DFT results

trigonal SrInSiH (P3m1) was studied in DFT-PBEsol, where its formation energy equals -0.35 eV/atom.

Sc3AuIn2 (P4/mmm) was studied in N12, where its formation energy equals -0.52 eV/atom.

BeZnS2 (Pmn21) was studied in SevenNet-l3i5 (machine-learned potential), where its formation energy equals -0.92 eV/atom.

monoclinic ordered Rb₂.₅Na₀.₅CO₃F (Pm) was studied in DFT (LDA) (remark: doubtful: it includes the strain energy of another functional's geometry), where its formation energy equals -2.24 eV/atom.

rhombohedral PtAu (R3̄m) was studied in DFT-PBEsol, where its formation energy equals 0.03 eV/atom.

hexagonal Ni₂GaSi (P6₃/mmc) was studied in DFT-r2SCAN, where its formation energy equals -0.32 eV/atom.

rhombohedral V₂InN (R3̄m) was studied in DFT-HSE06, where its formation energy equals -0.61 eV/atom.

Within DFT-PBEsol, monoclinic Pb₆Se₅Te (C2/m) is found to have a formation energy of -0.50 eV/atom.

Within PET-MAD-S 1.6 (machine-learned potential), tetragonal ScYPt₂ (P4/mmm) is found to have a formation energy of -1.30 eV/atom.

orthorhombic Cu₂SiS₃ (Imm2) was studied in PBEsol+D3, where its formation energy equals -0.56 eV/atom.

hexagonal CoZn₂Al₆ (P6̄2m) was studied in DFT (LDA), where its formation energy equals -0.17 eV/atom.

Within DFT-r2SCAN, tetragonal AgHg₂InS₄ (I4̄2m) is found to have a formation energy of -0.41 eV/atom.

Within rVV10, MgLa2SiO6 (C2/m) (remark: doubtful: it includes the strain energy of another functional's geometry) is found to have a formation energy of -3.36 eV/atom.

Within DFT-HSE06, monoclinic NaLiZnSeS (Cm) is found to have a formation energy of -1.17 eV/atom.

trigonal CsHgInBr₆ (P312) was studied in DFT (LDA), where its formation energy equals -1.26 eV/atom.

Within DFT-r2SCAN, tetragonal La₃Cu (P4/mmm) is found to have a formation energy of -0.04 eV/atom.

In experiments on Cu3Al (phase not stated), the formation enthalpy is -16.8 kcal/mol (298 K). Within DFT-r2SCAN, tetragonal Cu₃Al (I4/mmm) is found to have a formation energy of -0.20 eV/atom.

Within DFT-PBEsol, tetragonal BaCu₂Se₂ (I4/mmm) is found to have a formation energy of -0.90 eV/atom.

monoclinic AgAu₃C₄N₄S₄ (Pm) was studied in DFT-PBEsol, where its formation energy equals 0.40 eV/atom.

orthorhombic ordered Mg₀.₅Hg₀.₂₅Zn₀.₂₅Te₀.₂₅Se₀.₇₅ (Pmm2) was studied in mBEEF, where its formation energy equals -0.85 eV/atom.

rhombohedral ordered Ge₀.₈Sn₀.₂ (R3m) was studied in rev-vdW-DF2 (remark: doubtful: it includes the strain energy of another functional's geometry), where its formation energy equals 0.05 eV/atom.

Within DFT (LDA), rhombohedral GaAl₄N₃As₂ (R3m) is found to have a formation energy of -0.91 eV/atom.

Within DFT-PBEsol, tetragonal LuZnNO (P4/mmm) is found to have a formation energy of -1.65 eV/atom.

orthorhombic ordered In₀.₆Al₀.₄As₀.₈Sb₀.₂ (Imm2) was studied in MS0 (remark: doubtful: it includes the strain energy of another functional's geometry), where its formation energy equals -0.33 eV/atom.